First-principles data

Formula & Case & Theory & Kinetic energy of the H along the normal (at 2.14 fs) [eV] & Kinetic energy of the H along the normal (at 4.97 fs) [eV] & Kinetic energy of the H along the normal (at 9.25 fs) [eV] & Kinetic energy of the H along the normal (at 15.4 fs) [eV] \\
\hline
initially bare Si(100), with buckled dimers (p(2×2)), then modified (added HF: 3.4 per nm²) & recoil ejection of H from the surface, kick along the outward normal to the H atom, which has 1 H-Si bond to the surface and lies 0.08 Å below the highest atom, 1.18 nm² cell at 0 K, one trajectory after a recoil of 3.698 eV & r2SCAN molecular dynamics & 2.58 & 1.14 & 0.49 & 0.23 \\